DFT results

compound; symmetry; case; experimental value; functional; remark; result
ordered Mg0.5Zn0.5O; P-4m2; -1% (100) biaxial strain; -; PBEsol; -; "lattice parameter c 4.436 angstrom; ρ 4.324 g/cm^3; mean nearest-neighbour distance 1.962 angstrom; distance from magnesium to the closest atom in its first coordination shell 1.957 angstrom; longest Mg–neighbour distance in the first coordination sphere 1.961 angstrom; strain perpendicular to the (100) plane 0.849 %"
LuNi2Ga2; I4/mmm; -; -; r²SCAN; doubtful; lattice parameter c 10.01 angstrom
WC-type molybdenum monocarbide; -; uniaxial [11-20] strain of +1.5%; "unstrained MoC (simple hexagonal, P-6m2): a = 2.9, c = 2.81 Å; unstrained MoC (γ, hexagonal, P-6m2): density = 8.65 g/cm³"; PBEsol; -; "lattice parameter c 2.800 angstrom; ρ 8.753 g/cm^3; mean nearest-neighbour distance 2.178 angstrom; distance from carbon to the closest atom in its first coordination shell 2.178 angstrom; longest C–neighbour distance in the first coordination sphere 2.189 angstrom; mean strain normal to the load axis -0.336 %"
hcp cadmium; -; -0.75% (10-10) biaxial strain; unstrained Cd (hcp, P63/mmc): a = 2.973, c = 5.618 Å (300 K), density = 8650 kg/m³ (293 K); PBEsol; -; "lattice parameter c 5.444 angstrom; ρ 9.038 g/cm^3; mean nearest-neighbour distance 2.943 angstrom; distance from cadmium to the closest atom in its first coordination shell 2.943 angstrom; longest Cd–neighbour distance in the first coordination sphere 3.223 angstrom; strain perpendicular to the (10-10) plane 0.399 %"